r²SCAN run on tetragonal CaIn₂Si₂ (P4mm), magnesium-for-indium substitution (MgIn), 8.33% Mg substitution (remark: doubtful) finished: N(E) within ~0.4 eV of EF = 0.196 states/eV per atom
GGA-PBE run on GaAlN2 (P3m1), (11-20) surface, 7.9 Å film (remark: doubtful: it includes the strain energy of another functional's geometry) finished: E_surf = 2.01 J/m2
PET-MAD-S 1.6 (machine-learned potential) run on δ′-LiAl3 (Pm-3m) finished: volume per atom = 16.0 Å^3/atom
PBE+D3(BJ) run on ZrSeTe (R3m) finished: a-axis lattice constant = 3.760 angstrom, unit-cell parameter c = 19.87 angstrom, density = 6.100 g/cm3, average nearest-neighbor distance = 2.767 angstrom, average interlayer distance d = 6.622 angstrom
GGA-PBE run on monoclinic FeSiO₃ (C2/c), (001) facet, t_film = 7.5 Å finished: total magnetic moment per atom = 0.80 μ_B/atom
GGA-PBE run on orthorhombic ordered W₀.₂₅Mo₀.₇₅ (Immm), (010) facet, t_film = 4.4 Å finished: N(E) within ~0.2 eV of EF = 1.034 states/eV per atom
GGA-PBEsol run on Ni, (0001)-oriented slab, ~10 Å thick, outermost Ni replaced by Cu finished: average nearest-neighbor distance = 2.447 angstrom, out-of-plane distance between the outermost atoms = 8.106 angstrom, substituent–host nearest-neighbor distance in the film = 2.492 angstrom
GGA-PBEsol run on trigonal PdNiSi (P31m) finished: N(E) within ~0.4 eV of EF = 0.276 states/eV per atom
GGA-PBEsol run on rhombohedral SnCdTe₂ (R3̄m), (112̄0) facet, t_film = 4.4 Å finished: CBM depth below vacuum = 4.14 eV
GGA-PBE run on ScInAl2N4 (Pm) finished: avg. distance from In to its 4 NNs = 2.165 angstrom, avg. distance from Sc to its 4 NNs = 2.103 angstrom
AM05 run on monoclinic AgTePS (Cc) finished: E_form = 0.03 eV/atom
GGA-PBEsol run on rhombohedral PbCdSeTe (R3m), (112̄0) facet, t_film = 8.5 Å finished: CBM depth below vacuum = 3.97 eV